Simulation summary

| crystal | space group | theory | remark | result |
|---|---|---|---|---|
| AlCuIr | Imma | MS-PBEl | doubtful: it includes the strain energy of another functional's geometry | formation energy per atom -0.23 eV/atom |
| FeRh4 | R-3m | HSEsol | - | net magnetic moment μ 0.88 μ_B/atom |